## Bi2Nd in Cmcm, No. 63, nonmagnetic calculation
r2SCAN+rVV10 results
formation energy per atom: -0.78 eV/atom

## InLaO in P4/nmm, No. 129
r²SCAN results
bulk modulus B0: 62 GPa

## Ti3Si in P42/n, wavelength: 633, thickness: 10
PBEsol results
CIELAB b*: 3
CIELAB chroma: 3
flat-surface solar absorptance: 43 %
daylight transmittance at a film thickness of 10 nm: 24 %
photon-energy span of the hyperbolic band: 0.00 eV
reflectance difference between polarizations at 633 nm: 1 points

## Al4CdSb4S in R3m, No. 160
r2SCAN+rVV10 with the gap of HSE06, with independent particles results
Im(ñ) of the film at 633 nm: 0.10
optical constant n of the film at a wavelength of 633 nm: 3.34

## ScSb3Te6 in R-3m, temperature: 900, bands: hse06
Boltzmann transport at a constant relaxation time (r2SCAN's bands fitted to HSE06's, with spin-orbit coupling) results
Seebeck coefficient α (no doping, 900 K): -113 μV K⁻¹

## ZnCdGe2P4 in I-4, No. 82, (1 0 0)-oriented surface
r²SCAN results
surface energy γ: 0.81 J m-2

## lanthanum borogermanate stillwellite in P31, No. 144
r²SCAN results
remark: without LO-TO splitting
highest phonon wavenumber at q = 0 (without LO–TO splitting): 1100 1/cm

## Ti3FeRbO8 in Cm, No. 8, double counting: following, bands: pbesol, kelvin: 600, wavelength: 633
PBEsol+DMFT at 600 K with no U on the anions, paramagnetic, at long wavelengths results
static electronic refractive index (DFT+DMFT): 2.476

## Bi4Si3O12 in I-43d
an optimally tuned hybrid (PBE-based, with a spin-orbit correction) results
computed energy difference ΔEg between the smallest direct and fundamental band gaps using the optimally tuned (OT) hybrid: 0.07 eV

## Gd2W4O15 in P21/c
r2SCAN+U, with HSE06's ε∞ results
static relative permittivity: 8.2

## chalcopyrite CuBS2
HSE06 with spin-orbit coupling where it matters, at 300 K results
density of states effective mass of holes calculated with the HSE06 hybrid functional: 0.80 m_e

## NiCu4S4 in I-42m, No. 121
r²SCAN results
magnetic moment per atom: 0.00 Bohr magnetons per atom

## Sc3SeS2 in P-3m1
r²SCAN results
reflectance difference between polarizations at 555 nm: 5 points

## Ti3Co2Zn3 in R-3m
r²SCAN results
average volume per atom: 14.0 Å³/atom

## Ca4PBr5 in C2/m, No. 12
r²SCAN results
average volume per atom: 30.7 Å³/atom

## CrTaO4 in C2/m
Boltzmann equation in r2SCAN+U results
remark: without scattering by spins
r2SCAN+U Boltzmann-transport phonon thermal conductivity anisotropy factor (highest/lowest direction) at T = 300 K: 1.80
lowest directional κL at 300 K (r2SCAN+U, phonon BTE): 18.35 W/mK
r2SCAN+U direction-averaged lattice thermal conductivity κL at 300 K: 23.87 W/mK

## HgBeS2 in I-42d
r²SCAN results
dh: 0.0 pC/N
maximum shear-mode piezoelectric charge coefficient: 8.05 pC/N
maximum thickness-shear mode (TSM) coupling k²: 2.5 %

## Ca5SrO6 in C2/m, No. 12
HSE06 results
computed Eg (direct): 5.48 eV

## BiTeO4 in Cc, No. 9
the Bethe-Salpeter equation (on r2SCAN's bands) results
S1 exciton binding energy (BSE): 0.364 eV
singlet–triplet exchange splitting of the lowest exciton: 134.0 meV
f_osc (first bright exciton, optimal polarization): 1.3 per nm³
total oscillator strength per unit volume of the lowest-energy bright exciton: 0.44 per nm³
E(first non-dark singlet) − E(S1): 98 meV
splitting between the lowest singlet and the lowest bright exciton: 98 meV

## Ag2HgGeSe2S2 in C2, carriers: holes, per-atom: 0.1
r²SCAN results
ω_log (r2SCAN, 0.1 holes/atom): 6.6 meV

## AlN (aluminum nitride)
r²SCAN results
r2SCAN Boltzmann-transport lattice thermal conductivity κl along the best-conducting direction at 300 K: 349.59 W/mK

## α-zinc pyrovanadate
HSE06 results
magnetic moment per atom: 0.00 Bohr magnetons per atom

## cassiterite (tin dioxide)
DD-r2SCANH with spin-orbit coupling results
smallest vertical gap relative to the band gap Eg, both from DD-r2SCANH: 0.00 eV

## LiScO2 (lithium scandate) in I41/amd, No. 141
HSE06, on the structure from r2SCAN, of the electrons alone, at long wavelengths results
birefringence at the HSE06 level: 0.005
refractive index n (HSE06): 1.924

## ordered Hf0.5Zr0.5O2 in P21/c, No. 14, temperature: 300
Boltzmann equation in the hybrid HSE06 results
mean phonon thermal conductivity at 300 K from Boltzmann transport with the HSE06 hybrid functional: 15.19 W/mK
lowest principal lattice thermal conductivity (LTC) at 300 K from an HSE06 phonon BTE calculation: 13.50 W/mK
κL anisotropy (max/min) at 300 K from the HSE06 phonon BTE: 1.34
HSE06-BTE average phonon linewidth normalized by frequency at 300 K: 1.69 %
relative coherence contribution to the lattice thermal conductivity at 300 K (BTE, HSE06): 2.67 %

## Cu3V2O8 in P21/c
r2SCAN+U results
largest atomic magnetic moment: 0.71 μ_B
magnetic polarization J: 0.00 T
energetic preference for ferromagnetism over the lowest-lying alternative ordering: -8 meV per magnetic atom

## In3AgSb2Se2 in P-4m2, No. 115
r2SCAN+rVV10 results
magnetic moment per atom: 0.00 Bohr magnetons per atom

## δ′-dititanium nitride
r²SCAN results
shear modulus: 115 GPa
elastic modulus: 289 GPa

## MgRaF4 in Cmcm, No. 63
r2SCAN+rVV10 results
calculated density: 6.20 g cm⁻³
energy above the lowest-energy combination of other phases: 8 meV atom⁻¹
E_coh per atom: 5.17 eV/atom

## half-Heusler PdErSb
r2SCAN+rVV10 results
bulk modulus B0: 105 GPa

## Ga3ZnY4 in Imm2, No. 44
revTPSS results
magnetic moment per atom: 0.00 Bohr magnetons per atom

## Ti5CN4 in R-3m
r2SCAN, Reuss's bound at 300 K results
Reuss bulk modulus KR at 300 K (r2SCAN): 277.0 GPa